Simulation summary

PBEsol predicts that ThTl2F6 (P-62m, no. 189) (remark: doubtful) has a direction-averaged hole mass mh (harmonic mean) of 1.754 mₑ.

r²SCAN predicts that GaAl7P8 (P3m1) has a direction-averaged hole mass mh (harmonic mean) of 0.432 mₑ.

PBEsol predicts that Na2BaSnO4 (I-42m, no. 121) has a direction-averaged hole mass mh (harmonic mean) of 1.523 mₑ, a VRH shear modulus G of 19.65 GPa, an aggregate Young's modulus Y (VRH) of 53.26 GPa, a second-order elastic constant C11 of 140.1 GPa, a second-order elastic constant C12 of 39.81 GPa and a second-order elastic constant C13 of 45.86 GPa.

HISS gives SnGe2SiS8 (P-4) (remark: doubtful) a direction-averaged hole mass mh (harmonic mean) of 0.705 mₑ.